DFT results

compound, case, method, remark, distance from Fe to C (the 5th to 7th nearest C) [Å], stretching force constant between Fe and C (the 5th to 7th nearest C) [eV/Å²], distance from Fe to C (the 8th nearest C) [Å], stretching force constant between Fe and C (the 8th nearest C) [eV/Å²], distance from Fe to C (the 9th to 10th nearest C) [Å], stretching force constant between Fe and C (the 9th to 10th nearest C) [eV/Å²]
diamond (C), "Fe_i defect, q = +1, 1 unpaired spin", hybrid DFT (HSE06), "from a small supercell, whose images affect the defect strongly", 1.85, 17.3, 1.93, 15.5, 1.99, 10.6